DFT results

* B2 AlRu: LDA density of states within about 0.4 eV of the Fermi level 0.762 states/eV per atom
* orthorhombic Ga₃PAs₂ (#36), (110) facet, 11.6 Å thick film: HSE06 theoretical smallest direct gap 2.168 eV
* cubic cobalt aluminum silicide Co₂Al₃Si (#227), Pd dopant on a Co site (Pd_Co), 1/8 substitution: BEEF-vdW density of states within about 0.4 eV of the Fermi level 0.395 states/eV per atom
* Sn2Si6C7Ge (R3m), neutral Sn vacancy (site 1 of 2), 48-atom cell: HSE06 density of states within about 0.4 eV of the Fermi level 0.120 states/eV per atom
* monoclinic niobium boride Nb₃B₄ (#12), Ag dopant on a Nb site (Ag_Nb) (12-fold site), 1/15 substitution: HSE06 density of states within about 0.4 eV of the Fermi level 0.191 states/eV per atom
* tetragonal WIr₂Ga intermetallic (#123): PBEsol theoretical band gap 0.00 eV
* monoclinic TaHf₂S₄Se₂ (#12): LDA density of states within about 0.2 eV of the Fermi level 0.342 states/eV per atom
* triclinic magnesium lead selenide Mg₂Pb₅Se₇ (#2), neutral vacant Se site (Va_Se) (site 1 of 4), periodic cell with 28 atoms: HISS+SOC theoretical widest gap near the Fermi level 0.459 eV, theoretical gap between filled and empty levels 0.459 eV
* tetragonal SrLa₅In₄ intermetallic (#123), (110) facet, 8.3 Å thick film: PBEsol density of states within about 0.2 eV of the Fermi level 1.336 states/eV per atom
* orthorhombic magnesium mercury telluride MgHg₂Te₃ (#44): PBEsol volume 34.2 Å³ per atom
* monoclinic Sr₆LiMgPd₆ intermetallic (#12): r²SCAN+SOC theoretical band gap 0.00 eV
* AlAsSe3 (C2/m), neutral Al vacancy, 30-atom cell: vdW-DF-C09 theoretical widest gap near the Fermi level 0.738 eV, theoretical gap between filled and empty levels 0.000 eV
* monoclinic Ni₃CoCr₁₂Nb₄Ta₄ (#12): r2SCAN (remark: doubtful: the cells may be in different spin or electronic states, so their differences needn't come from the stated change) density of states within about 0.4 eV of the Fermi level 1.181 states/eV per atom, energy of mixing from TaNbCr3Co and TaNbCr3Ni in the P2/m structure 11.19 meV/atom
* orthorhombic CsI₂Br (#62), (001) facet, 4.8 Å thick film: r2SCAN mean distance to the nearest neighbour 3.024 Å, distance between the film's outermost nuclei 5.106 Å, shortest distance between two atoms 2.809 Å
* Ta8PdPt (P-1): rev-vdW-DF2 theoretical band gap 0.00 eV
* tetragonal cobalt palladium silicide Co₂PdSi₂ (#127), (100) facet, 13.2 Å thick film: HSE06 (remark: doubtful: the cells may be in different spin or electronic states, so their differences needn't come from the stated change) work function 4.52 eV